[MVS] ZnLiNaTe2 (space group P3m1): electron band mass = 0.20 m_e